DFT results

SiH4 on the clean, siloxane-closed (0001) surface of α-quartz SiO2, molecular adsorption, coverage 0.70 nm⁻² by RPBE-D3//r2SCAN+rVV10 (remark: not checked against measurements) -> ΔE_ads (negative means binding) -0.19 eV